compound & symmetry & method & result \\
\hline
CaCd2C3N6 & C2/m & PBEsol & D$_{calc}$ 3.959 g/cm^3; mean nearest-neighbour distance 1.522 Å; a 6.175 Å; cell length b 10.68 Å; c 5.309 Å; β angle of the conventional unit cell 112.8 ° \\
HfZrCu & I4mm & PET-MAD-S 1.6 (machine-learned potential) & incompressibility 103 GPa \\